DFT results

## Ag3CuF8 (space group R-3m), Zn substituting for Cu, 1 in 4
DFT (PBEsol) results
remark: doubtful
substitution energy: -1.97 eV

## KCrSeTe (space group R3m), neutral v_Te center, 28 atoms per supercell
DFT (PBEsol) results
M_tot per cell: 23 Bohr magnetons
maximum spin magnetic moment on a single atom: 3.342 Bohr magnetons

## Y2CoZn(110) surface (space group Fm-3m), slab thickness = 7.2 Å
DFT (PBEsol) results
surface formation energy: 1.23 J/m²

## YScSe2 (space group P-3m1)
DFT-LDA results
calculated bandgap: 0.00 eV

## Hf3TiSe8 (space group R-3m)
rev-vdW-DF2 results
average DOS within approximately ±0.4 eV of the Fermi level: 0.195 states/eV per atom

## Pd3Ni5Ge4 (space group Pm), neutral C_i center, 24 atoms per supercell
HSE06 hybrid DFT results
average DOS within approximately ±0.4 eV of the Fermi level: 0.323 states/eV per atom

## Ba3MgLa3Se8 (space group R-3m)
vdW-DF3-opt1 results
average DOS within approximately ±0.4 eV of the Fermi level: 0.248 states/eV per atom

## PtRh3Al4 (space group Im-3m)
r2SCAN meta-GGA results
volume per atom: 13.5 Å^3/atom

## ordered ZnS0.2Se0.4Te0.4(100) surface (space group I-4m2), slab thickness = 6.1 Å
DFT-LDA results
remark: doubtful: it includes the strain energy of another functional's geometry
surface formation energy: 0.57 J/m²

## CaRu2C2 (space group I4/mmm)
DFT (PBEsol) results
bulk modulus: 119 GPa

## ordered In0.25Ga0.75S (space group Cm)
HSE06+D3(BJ) results
remark: doubtful: it includes the strain energy of another functional's geometry
ΔE_mix vs. R-3m GaS and R-3m InS: 19.77 meV atom⁻¹

## Al2BAs3 (space group I-4m2)
DFT (PBEsol) results
calculated largest energy gap near the Fermi level: 0.695 eV
calculated energy gap between occupied and unoccupied states: 0.695 eV

## Zr3IrRh2Zn3 (space group P-62m)
DFT (PBEsol) results
lowest optical phonon frequency at Γ (imaginary shown as negative): 84.79 cm⁻¹

## Hf2IrSi2 (space group C2/m), Zn substituting for Si, 1 in 12
HSE06 hybrid DFT results
substitution energy: 1.15 eV

## Sc2GaSn3(101) surface (space group I41/amd), slab thickness = 8.2 Å
PET-MAD-S 1.6 (machine-learned potential) results
surface formation energy: 1.05 J/m²

## IrRh6Co7 (space group P3m1)
HSE06 hybrid DFT results
remark: doubtful: the cell isn't fully relaxed
formation enthalpy: -0.11 eV/atom

## Na2ZrCl6 (space group R-3), two-dimensional structure, thickness of 3 layers
HSE06+D3(BJ) results
calculated bandgap: 5.05 eV

## Ir2CoAl (space group P3m1)
mBEEF results
average DOS within approximately ±0.2 eV of the Fermi level: 0.853 states/eV per atom
⟨v_F⟩: 2.738 10⁵ m/s
spin polarization P close to the Fermi level: -7.45 %
maximum spin magnetic moment on a single atom: 1.709 Bohr magnetons

## ordered K0.5Li0.5TaO3 (space group R3)
SevenNet-l3i5+D3(BJ) (machine-learned potential) results
volume per atom: 12.4 Å^3/atom

## Ag7Al (space group P-1), neutral B_i center, 24-site supercell, μ_Ag at the Ag-rich limit
r2SCAN meta-GGA results
E_f: 2.19 eV

## NaLiBe2As2 (space group P-3m1), (11-20) surface, 7.6 Å film
TPSS results
electron affinity (EA): 3.03 eV

## Ca3GaO (space group Pm-3m), Si_Ga center, substituted fraction x = 1/7
DFT (PBEsol) results
substitution energy: -0.51 eV

## ZrPd2O6(11-20) surface (space group P-31m), slab thickness = 7.6 Å
HISS results
electron affinity (EA): 6.02 eV

## Ti2In (space group Cmcm)
r2SCAN+SOC results
remark: doubtful: it includes the strain energy of another functional's geometry
formation enthalpy: -0.21 eV/atom